First-principles data

We ran LDA on a (1 0 0) slab of Ag2As2Sr (space group P4/nmm) (4.4 Å film) and found that its calculated band gap is 0.00 eV.
When AlCu (body-centered orthorhombic) is measured, the band gap is 0 eV (metallic, no gap). When AlCu (space group Pmmn) is calculated with r2SCAN, the calculated band gap is 0.00 eV.
Experimentally, bulk YNbO4 (C2/c) has an optical gap of 4.4 eV (luminescence excitation spectrum). We ran PBEsol on the (001) surface of YNbO4 (space group P2/c) (7.9 Å film) and found that its calculated band gap is 3.58 eV.
As measured, bulk AlFe3 (Fm-3m) has a band gap of 0 eV (metallic, no gap). We ran PBE on a (1 1 1) slab of L12 AlFe3 (space group Pm-3m) (4.2 Å film) and found that its calculated band gap is 0.00 eV.
When orthorhombic zinc silicon nitride (space group Pna21) is calculated with PBEsol, the calculated band gap is 3.42 eV.
We ran PBEsol on a 2D sheet of ordered NbS0.5TeSe0.5 and found that its calculated band gap is 0.00 eV.
When a (1 1 0) slab of AlAsW (space group I4mm) (11.6 Å film) is calculated with optB88-vdW, the calculated band gap is 0.00 eV.
In experiments on bulk AlAs (F-43m), the band gap is 2.16 eV (298 K). We ran HSEsol on a (1 1 0) slab of aluminum arsenide (AlAs) (18.1 Å film) and found that its calculated band gap is 1.59 eV.
When NaLiAl2S4 (space group P3m1) is calculated with PBE+D3 (remark: doubtful: the gap is so narrow that the bands may be crossed or inverted), the calculated band gap is 0.09 eV.
In experiments on bulk HfO2 (phase not stated), the band gap is 5.6 eV. We ran rVV10 on a (1 0 0) slab of ferroelectric orthorhombic hafnia (7.8 Å film) and found that its calculated band gap is 3.96 eV.
Experiment gives bulk InGaO3 (β-Ga2O3 type, C2/m) a band gap of 3.3 eV (approximate). We ran PBE on the (100) surface of monoclinic InGaO3 (space group C2/m) (12.7 Å film) and found that its calculated band gap is 1.87 eV.
We ran r2SCAN+SOC on a (11-20) slab of Al4CuPt (space group R-3m) (4.1 Å film) and found that its calculated band gap is 0.00 eV.
We ran HSE06 on ScInAlGaO6 (space group R3) and found that its calculated band gap is 4.77 eV.
Measurements on bulk In0.5Ga0.5P (CuPt-ordered, R3m) find a band gap of 1.8 eV (298 K, approximate, spontaneously ordered sample). When a (11-20) slab of CuPt-type In0.5Ga0.5P (4.0 Å film) is calculated with HSE06@PBE, the calculated band gap is 2.53 eV.
We ran GW (G0W0@PBEsol) on HfO4Sn (space group P-4m2) and found that its calculated band gap is 3.08 eV.
When the (110) surface of SnSiC2 (space group I-42d) (10.1 Å film) is calculated with HSE06@PBE, the calculated band gap is 1.22 eV.